{"compound": "gaseous WCl5(thf)", "system": "name: pentachloro(tetrahydrofuran)tungsten", "method": "ωB97X-D3(BJ)", "widest angle at tungsten between W–Cl and W–O bonds [deg]": 180}